Simulation summary

| Formula | Symmetry | Case | Method | Remark | Result |
|---|---|---|---|---|---|
| TiMnFePt | F-43m, #216 | +2.25% (001) biaxial strain | r²SCAN | doubtful | density of states within about 0.2 eV of the Fermi level 0.549 states/eV per atom; mean Fermi velocity 2.901 10⁵ m/s; spin polarisation near the Fermi level -16.63 %; largest spin moment on one atom 3.776 μB; orbital moment of the most magnetic element 0.027 μB; energy relative to the unstrained cell 7.327 meV/atom |
| CuZnGa2 | Cmcm, #63 | - | HSE | - | density of states within about 0.2 eV of the Fermi level 0.250 states/eV per atom |
| LiAgCrO4 | I-4 | on the lattice of LiAgMoO4 | HSE | - | theoretical band gap 2.98 eV |
| Fe3CoMnNi | P4mm | - | PBEsol+DMFT | - | largest lasting moment of a d shell in the paramagnet 2.337 μB; largest instantaneous moment of a d shell 2.631 μB |
| HfNbO4 | I-4m2, #119 | - | LDA | - | theoretical band gap 0.00 eV |
| Ti2Co3Ge | P6_3/mmc, #194 | - | r²SCAN | doubtful: it includes the strain energy of another functional's geometry | formation energy -0.38 eV per atom |
| SrAg4Zn | P-6m2 | - | HISS | without LO-TO splitting | highest zone-center phonon 181 cm⁻¹ |
| MgVO3 | Cmcm, #63 | -2% (010) biaxial strain | r²SCAN | - | reflectance at 589 nm 15.09 %; refractive index at 589 nm 2.255; extinction coefficient at 589 nm 0.166; refractive index at 193 nm 1.913; extinction coefficient at 193 nm 0.980 |